- HfZr₇N₈ [I4/mmm], Sn incorporated on the Zr sublattice (site 3 of 3), doped with 7.14% tin: DFT-PBE density of states within about 0.4 eV of the Fermi energy 0.345 states/eV per atom
- CuZn [R-3m], Ga substituting for Zn, 1 in 16: vdW-DF2 density of states within about 0.4 eV of the Fermi energy 0.252 states/eV per atom
- V₃Co₂NiSi₃ [P3m1]: DFT-PBE density of states within about 0.4 eV of the Fermi energy 0.583 states/eV per atom, spin polarisation near the Fermi level 11.45 %, highest spin moment of any atom 0.339 Bohr magnetons
- Nb₄W₈TaMo [Amm2]: SCAN density of states within about 0.4 eV of the Fermi energy 0.484 states/eV per atom
- Ta₂VN₃ [P6̄], Nb incorporated on the Ta sublattice (6-fold site), 8.33% Nb-doped, under -2.25% (0001) epitaxial strain: DFT (LDA) (remark: doubtful) density of states within about 0.4 eV of the Fermi energy 0.196 states/eV per atom
- Ge₅Si₂C [P3m1]: DFT (LDA) density of states within about 0.4 eV of the Fermi energy 0.084 states/eV per atom
- LaCu2In [Fm-3m], neutral La vacancy, 32-atom cell: DFT-PBE density of states within about 0.4 eV of the Fermi energy 0.491 states/eV per atom
- HfPtSe₃Te [Pm], I incorporated on the Se sublattice (site 1 of 3), doped with 16.7% iodine: optB88-vdW density of states within about 0.4 eV of the Fermi energy 0.444 states/eV per atom
- Pd6GeSi2 [P3]: DFT-PBE density of states within about 0.4 eV of the Fermi energy 0.227 states/eV per atom
- PdNiGeSi [Pmn2₁]: DFT-PBEsol density of states within about 0.4 eV of the Fermi energy 0.317 states/eV per atom
- ScNb₂VB₄ [Amm2], Cr incorporated on the vanadium sublattice, 1 of 4 replaced: DFT-r2SCAN density of states within about 0.4 eV of the Fermi energy 0.422 states/eV per atom
- Ti₃C₂Si MAX phase: optB88-vdW density of states within about 0.4 eV of the Fermi energy 0.320 states/eV per atom
- Ga3Al3N5P [P3m1], neutral Ga vacancy (site 1 of 3), 36-atom cell: SCAN density of states within about 0.4 eV of the Fermi energy 0.218 states/eV per atom
- δ′-dititanium nitride, C incorporated on the N sublattice, doped with 10% carbon: DFT-r2SCAN density of states within about 0.4 eV of the Fermi energy 0.453 states/eV per atom
- Ti₃InN₄ [Pm3̄m], O incorporated on the N sublattice (next to 6 Ti), 1 of 16 replaced: DFT (LDA) density of states within about 0.4 eV of the Fermi energy 0.392 states/eV per atom
- In₂Sb₂Se₃Te₃ [Imm2]: DFT-PBE density of states within about 0.4 eV of the Fermi energy 0.396 states/eV per atom
- TiMn₂B₆ [R3̄m], neutral Mn vacancy defect, 36 atoms per supercell: DFT-PBE density of states within about 0.4 eV of the Fermi energy 0.366 states/eV per atom, spin polarisation near the Fermi level 4.64 %, total spin magnetic moment of the cell 12.61 Bohr magnetons, highest spin moment of any atom 2.139 Bohr magnetons
- Pd₆Au₃In₂Bi [Fmmm], Cd incorporated on the Au sublattice (next to 4 Bi and 8 Pd), 1 of 6 replaced: DFT-PBE density of states within about 0.4 eV of the Fermi energy 0.398 states/eV per atom
- TaWC [P3m1]: DFT-PBEsol density of states within about 0.4 eV of the Fermi energy 0.344 states/eV per atom
- Co₃Ga [P6₃/mmc], Li incorporated on the Ga sublattice, 1 of 6 replaced: DFT-r2SCAN density of states within about 0.4 eV of the Fermi energy 0.995 states/eV per atom, spin polarisation near the Fermi level -69.85 %, total spin magnetic moment of the cell 29.36 Bohr magnetons, highest spin moment of any atom 1.786 Bohr magnetons
- ReRu₃ [P6₃/mmc], neutral Re-on-Ru antisite defect, 24 atoms per supercell: DFT-PBEsol density of states within about 0.4 eV of the Fermi energy 0.700 states/eV per atom
- TiMo₂SnS₈ [C2/m]: GFN1-xTB (tight binding) density of states within about 0.4 eV of the Fermi energy 0.667 states/eV per atom
- Au [Fm-3m]: SCAN density of states within about 0.4 eV of the Fermi energy 0.294 states/eV per atom
- B2 MnPd: DFT-r2SCAN density of states within about 0.4 eV of the Fermi energy 0.476 states/eV per atom, highest spin moment of any atom 4.180 Bohr magnetons; vs expt.: MnPd (CuAuI type, P4/mmm): ordered moment 4.4 μB (for Mn, 298 K, neutron diffraction)
- TlIn [R3̄m], Ag incorporated on the Tl sublattice, 1 of 16 replaced: DFT-PBE (remark: doubtful) density of states within about 0.4 eV of the Fermi energy 0.634 states/eV per atom
- HfTiSi₂ [Pmc2₁], Zr incorporated on the Ti sublattice, doped with 25% zirconium: DFT-PBE density of states within about 0.4 eV of the Fermi energy 0.355 states/eV per atom
- MoAl₅ [P1̄]: DFT-PBE density of states within about 0.4 eV of the Fermi energy 0.251 states/eV per atom
- ZrTi₃Si₈ [Amm2], As incorporated on the Si sublattice (next to 2 Si, 4 Ti and 2 Zr), 1 of 24 replaced: DFT-PBEsol density of states within about 0.4 eV of the Fermi energy 0.327 states/eV per atom
- Sn₄SSe₅Te₂ [P3m1]: PBE+D3(BJ) density of states within about 0.4 eV of the Fermi energy 0.280 states/eV per atom
- Nb₂SSe₃ [P6̄m2], neutral Se vacancy defect (site 2 of 3), 36 atoms per supercell: DFT-r2SCAN (remark: doubtful) density of states within about 0.4 eV of the Fermi energy 0.659 states/eV per atom
- HfMoN₂ [P6̄m2], neutral Mo vacancy defect, 32 atoms per supercell: DFT-r2SCAN density of states within about 0.4 eV of the Fermi energy 0.446 states/eV per atom
- MnCoBi₄ [P2/m]: DFT-PBEsol density of states within about 0.4 eV of the Fermi energy 0.667 states/eV per atom, spin polarisation near the Fermi level -9.52 %, highest spin moment of any atom 3.638 Bohr magnetons